First-principles data

According to r2SCAN meta-GGA, P substituting for Ni at the Σ9 (221)[1-10] symmetric tilt grain boundary in CsCl-type NiAl (on a Ni site at a distance of 1.3 Å from the grain boundary plane, 1 solute atom per 0.74 nm² of boundary) (remark: not checked against measurements) has a segregation energy E_seg (zero: solute substituting in bulk NiAl, negative: bound) of -1.77 eV.

According to r²SCAN on HSE06 geometries, Sb_Si–Va_Si in Si-I (charge -2, spin 1/2, about D3d symmetry, nucleus: Si with 4 Si at 2.36 to 2.38 Å, 3.95 Å from the atom with the most spin, mean of 6 alike) (remark: probably depends on the cell's size; sensitive to the k-mesh; rough, as it's sensitive to the k-mesh; the isotropic part lacks core polarization) has a Fermi-contact hyperfine coupling a for silicon-29 of -6.89 MHz and an anisotropic ²⁹Si hyperfine constant b (A∥ = a + 2b) of -1.13 MHz.

According to rev-vdW-DF2, the reaction CH2C(O)CHCC* → CCCHCO* + CH2* on Si-terminated CoSi2(111) has a C–C separation in the transition state of the bond undergoing scission of 2.02 Å, a rigid-slab imaginary frequency at the first-order saddle point, given as a positive number of 209 cm^-1, a net adsorbate charge at the transition state from Bader analysis of -3.10 e and a ΔZPE‡ (forward) of -0.11 eV.

At the r²SCAN+rVV10 level, aniline adsorbed on β-Si3N4(0001) terminated with 6.0 Cl/nm² and 6.0 NH/nm² (1.50 nm² supercell) shows a change in the surface-normal dipole moment per cell on adsorption, positive if its positive end is on the vacuum side of 0.11 e Å, a zero-point correction to the adsorption energy, ΔE_ZPE of 0.02 eV and an entropy of adsorption in the harmonic approximation at 250 °C and 1 bar of -157 J/(mol K).

At the r²SCAN-D4//ωB97X-D3(BJ) level, the reactant complex of the gas-phase protolysis Co(acac)2 + HCOOH → Co(HCOO)(acac) + Hacac (quartet; Hacac: acetylacetone (enol), acac: acetylacetonate) (remark: not checked against measurements) shows an enthalpy relative to the separated reactants at 298 K of -50.1 kJ mol⁻¹.

At the HSE06 on r²SCAN geometries level, a Zn atom (bonded to 4 O; 3.86 Å from the defect) at interstitial H (charge -1; as H on metal; nearest metals Zn at 1.6 Å, Zn at 1.7 Å, Ga at 3.7 Å, In at 3.8 Å and Zn at 3.9 Å) in low-density amorphous structure of InGaZnO4 at 4.75 grams per cubic centimetre (remark: such values missed their lab check; a learned potential made the glass; usually not the lowest form at this charge; includes a lasting rearrangement of the glass) shows a QCC C_Q for Zn-67 of -22.2 MHz.

At the ωB97M-V/SMD//B3LYP-D4 level, Si–O bond cleavage in SiF3-OAs(OH)2 (a cluster model of As-doped oxide) by aqueous HF (3 additional explicit H₂O, etchant at 1 mol L⁻¹, associative reaction path) (remark: this method missed its lab check; a structure keeps a stray imaginary mode) shows a relative Gibbs energy of intermediate 4 (adduct, 25 °C, separated reactants taken as zero) of 10.2 kJ mol⁻¹.

At the GGA-PBEsol level, Ni_6 cluster supported on a WS2 monolayer (non-reacted adsorption configuration) (remark: the same calculation in r2SCAN+rVV10 missed its lab check) shows an energy of the heaped or upright form less the flat-lying form of 1.32 eV.

According to DD-r²SCAN + one-dimensional multiphonon theory with HSE06 coupling, Pd_Hf in monoclinic HfO2 (No. 14) (total magnetic moment 1 μB for q = -1 and 0 μB for q = -2, metastable configuration at q = -2) (remark: a lower electronic state was found; such values missed their lab check badly, and real capture can be far faster) has a σ_n(T = 300 K) for direct multiphonon capture of an electron at a defect of charge -1 of 7.2e-24 cm².

At the r²SCAN-D4//ωB97X-D3(BJ) level, gaseous SnF2Br (name: bromodifluorotin) (remark: not checked against measurements) shows a vertical IE of 10.18 eV, an IP_ad of 9.38 eV, a vertical electron affinity of 3.25 eV, an electron affinity E(optimized neutral) − E(optimized anion) of 3.94 eV and a VDE (anion) of 4.28 eV.

According to PBEsol + defect scattering theory, Mo5Si3 (No. 140) (remark: not checked against measurements) has a residual resistivity per atomic per cent of excess Mo, compensated by Mo on 8h Si sites, infinite-dilution limit of 58.5 μΩ cm.

At the B2GP-PLYP-D3(BJ)//ωB97X-D3(BJ) level, the gas-phase dissociative electron attachment e⁻ + GaH2(NEt2) → GaH(NEt2) + H⁻ (remark: not checked against measurements) shows a 0 K thermochemical limit for the reaction of 2.90 eV.

According to DD-RSH-CAM, B on O's site in MgO (Fm-3m) has a zero-phonon line for electron capture in charge state +4 of 5.35 eV, a lattice reorganization energy λ (e⁻ capture, initial q = +4) of 1.44 eV, an average phonon energy for electron capture in charge state +4 of 85 meV, a lower limit of the Huang-Rhys parameter for electron capture at q = +4 of 17.0, a classical electron capture barrier ΔE_b (initial charge +4) of 2.64 eV and a peak photon energy emitted if electron capture by the +4 charge state is radiative of 3.91 eV.

At the B2GP-PLYP-D3(BJ)//ωB97X-D3(BJ) level, gaseous Ta(NH2) (name: amidotantalum) (remark: spin-contaminated) shows an electronic energy difference E(quintet) − E(triplet) of 0.45 eV.

At the rev-vdW-DF2 level, H2 adsorbed on Rh(111) precovered with 3.0 CH2CHCH2 per nm² (1.01 nm² cell) (remark: an adsorbed state may be short-lived; it may split as it lands) shows a q_Bader(ads) of 0.01 e, an adsorption-induced work function change of -0.07 eV and a highest-frequency harmonic mode of the adsorbate of 2269 cm^-1.

At the r²SCAN+rVV10 level, Ba-doped antipolar orthorhombic Pbca ZrO2 with 3.12% Ba on the cation sites and 1.56% charge-compensating O vacancies on the O sites (coherent with the (001) plane of the polar phase at 0% biaxial strain, in its own most stable orientation, one SQS supercell (Zr31BaO63)) (remark: not checked against measurements) shows a total energy relative to the ferroelectric orthorhombic (Pca2_1) film of -13.1 meV per formula unit.

At the B3LYP-D4/C-PCM level, the first transition state in the aqueous oxidation of the Si-Si bond of SiH(OSiH3)2-SiH3 (a cluster model of silicon's native oxide) by peracetic acid (3 further explicit waters, etchant at 1 mol/L, multistep oxidation; at this point: Si-O forms and 2 H transfers) shows a Si(central)–Si(leaving) bond length of 2.365 Å, a magnitude of the imaginary frequency ν‡ of 533 cm^-1, a forming Si–O bond distance of 1.935 Å and an angle θ between the incipient bond and the bond to the leaving group (LG) of 91 deg.

At the r2SCAN meta-GGA level, MoSi2 (No. 139) (C11b-type, uniaxial deformation normal to the (110) plane, zero transverse strain) (remark: not checked against measurements; in r2SCAN an instability sets in before the peak) shows an ideal strength under uniaxial strain (first maximum of the true stress) of 40.3 GPa, a critical engineering strain ε_c at peak tensile stress of 21 % and an ideal strength normalized by the longitudinal modulus of 0.086.

At the GGA-PBEsol level, wz-AlN with a cation-site Sc concentration of 12.5% (zero external stress, single Al42Sc6N48 SQS cell, concerted ferroelectric switching via layered hexagonal geometry) (remark: the same calculation in r2SCAN+rVV10 missed its lab check; real films switch at far lower fields) shows an E_c (intrinsic, max. path slope, forward) of 19.6 MV/cm and an ideal coercive field from the steepest point of the switching energy profile, backward of 19.6 MV/cm.

At the HSE06-D3(BJ) on r²SCAN+rVV10 geometries level, a 3-layer stack of GaS in AbbA BaaB AbbA stacking (stacking listed bottom to top, anions in uppercase) (remark: not checked against measurements) shows an electrostatic potential jump from the vacuum below to the vacuum above of 0.0 mV and a 2D polarization P_z (+z upward, normal to the layers) of 0.000 pC/m.

At the r²SCAN-D4//PBE0-D3(BJ) level, the gas-phase reaction SnH3(OiPr) → SnH3(OH) + propene (remark: not checked against measurements) shows a single-step enthalpy barrier at 298 K of 229.7 kJ mol⁻¹.

According to ωB97M-V//ωB97X-D3(BJ), the dissociation of rearranged SbS2⁺ into SbS⁺ and S in the gas phase (remark: not checked against measurements) has an energy change on dissociation at 0 K of 2.81 eV.

According to r²SCAN + T-matrix and Boltzmann transport, F on O's site in bixbyite In2O3 (Ia-3) (charge +1, no free-carrier scattering, 1e20 defects/cm³) (remark: this method missed its lab check on dopants that give free carriers; the defect's scattering is probably a little low; the change in the bonds probably reaches beyond the atoms calculated) has a mean defect scattering rate of 0.5 THz phonons of 0.0036 ns⁻¹, a mean defect scattering rate of 1 THz phonons of 0.068 ns⁻¹, a mean defect scattering rate of 1.5 THz phonons of 0.41 ns⁻¹, a mean defect scattering rate of 2 THz phonons of 1.6 ns⁻¹, a mean defect scattering rate of 3 THz phonons of 11 ns⁻¹ and a mean defect scattering rate of 4 THz phonons of 16 ns⁻¹.

At the DFT-LDA level, Pca2₁ ZrO2 (in-plane lattice fixed to the polar phase's (001) plane at -3% biaxial strain, most stable orientation of this phase) (remark: not checked against measurements) shows a total energy relative to the ferroelectric orthorhombic (Pca2_1) film of -65.4 meV per formula unit.

According to rev-vdW-DF2, atomic I adsorbed on Ni/Si-terminated NiSi(010) (axes b < a < c) has a zero-point energy change on adsorption (ΔZPE) of 0.01 eV, a q_Bader(ads) of -0.31 e, a work-function difference between the surface with and without the adsorbate, one adsorbate per 1.16 nm² of -0.13 eV and a highest-frequency harmonic mode of the adsorbate of 98 cm^-1.

At the r²SCAN with semicore states level, an O atom (bonded to 3 Ga at 1.88 to 1.97 Å) in amorphous-phase Ga2O3 (sample 1, generated by quenching, no defect introduced) (remark: such values missed their lab check; a learned potential made the glass) shows a nuclear quadrupole coupling constant C_Q of ¹⁷O of 3.59 MHz.

At the rev-vdW-DF2 level, SiH(CH3)3 adsorbed on the Ru(0001) surface (remark: this method missed its lab check on binding energies) shows a harmonic Gibbs free energy of adsorption at 10 Pa and 200 °C of 0.68 eV, a harmonic Gibbs free energy of adsorption at 10 Pa and 300 °C of 0.90 eV and a harmonic Gibbs free energy of adsorption at 10 Pa and 400 °C of 1.12 eV.

At the DD-PBE0 level, O-site vacancy in 1:1 In:Zn amorphous oxide (cation atomic ratio) (E_F = E_CBM, μ = ½E(O2)) (remark: a learned potential made the glass; not checked against measurements) shows a std. dev. over samples of E_f at the most stable site, charge +2 of 0.24 eV and a std. dev. over samples of E_f at the most stable site, charge 0 of 0.20 eV.

According to PBE0-D3(BJ)//ωB97X-D3(BJ), the gas-phase dissociation InF3(PMe3) → InF2(PMe3) + F (remark: not checked against measurements) has a ΔE_diss(0 K) of 4.70 eV.

According to transition-state theory on r²SCAN+rVV10, a single Mo adatom at a close-packed step on Mo(110) with Ru in every other edge site (remark: this method missed its lab check on barriers; the slab's magnetism may be an artefact; the added element's arrangement is assumed) has a jump rate per path parallel to the step at its foot, 25 °C of 4.0 s⁻¹, a jump rate per path parallel to the step at its foot, 100 °C of 920 s⁻¹, a jump rate per path parallel to the step at its foot, 250 °C of 460000 s⁻¹ and a jump rate per path parallel to the step at its foot, 400 °C of 1.4e+07 s⁻¹.

At the B2GP-PLYP-D3(BJ)//ωB97X-D3(BJ) level, the gas-phase ion-pair formation e⁻ + InMe(NH3) → InMe⁻ + NH3⁺ + e⁻ (remark: not checked against measurements) shows a 0 K thermochemical limit for the reaction of 10.27 eV.

At the scalar-relativistic r²SCAN level, the Si–Kr pair (neutral atoms, isolated) (lowest-lying state found, taken as positive with the positive pole at Kr) shows a net electric dipole at a pair distance of 1.8 Å of 4.39 D, a net electric dipole at a pair distance of 2 Å of 3.90 D, a net electric dipole at a pair distance of 2.2 Å of 3.30 D, a net electric dipole at a pair distance of 2.4 Å of 2.69 D, a net electric dipole at a pair distance of 2.6 Å of 2.12 D and a net electric dipole at a pair distance of 2.8 Å of 1.61 D.